compound	system	method	remark	result
amorphous hydrogenated carbon (a-C:H) containing 36 at.% hydrogen (C$_{96}$H$_{54}$ model)	reaction C=C + HBr → C(Br)-CH of one molecule with one C=C bond, at one 1.32 Å bond picked as typical, with the attacked C bonded to 3 C, and the double bond's other C to 3 C at angles of 116° and 126° to the bond	r2SCAN+rVV10	the glass is a bond-switching model	ΔZPE of the pre-reaction complex (vs. free molecule + bare glass) 0.04 eV; change in zero-point energy on reaction (from the free molecule and the empty glass) 0.18 eV
amorphous Na2Si2O5	reaction Na-O + H2 → Na-H + H-O of one molecule with one Na-O bond, at one 2.23 Å bond picked as typical, with the attacked Na bonded to 5 O, and the leaving O to 1 Si and 3 Na at angles of 97°, 97° and 134° to the bond	r2SCAN+rVV10	a learned potential made the glass	ΔZPE of the pre-reaction complex (vs. free molecule + bare glass) 0.13 eV